Simulation summary

CaPtGe2 [R-3m]
functional: DFT (LDA)
remark: doubtful: it includes the strain energy of another functional's geometry
heat of formation: -0.71 eV atom⁻¹

C5Br8F4N2O [C2/c]
functional: TM
remark: doubtful: it includes the strain energy of another functional's geometry
heat of formation: 0.01 eV atom⁻¹